rhombohedral La8P3OTe4 in R-3m, rhombohedral | r2SCAN+rVV10 | ω_p 2.40 eV | root mean square (RMS) electron velocity on the Fermi surface 3.71 ×10⁵ m/s | ρλ 34.9 ×10⁻¹⁶ Ω m² | ħω_p,min 1.58 eV | ħω_p (max) 2.72 eV | product of resistivity and electron mean free path along the most favourable axis 27.7 ×10⁻¹⁶ Ω m²
tetragonal La5Rh2Sn in I4/mcm, tetragonal | r²SCAN | ω_p 2.07 eV | root mean square (RMS) electron velocity on the Fermi surface 2.48 ×10⁵ m/s | ρλ 31.7 ×10⁻¹⁶ Ω m² | ħω_p,min 1.61 eV | ħω_p (max) 2.27 eV | product of resistivity and electron mean free path along the most favourable axis 27.5 ×10⁻¹⁶ Ω m²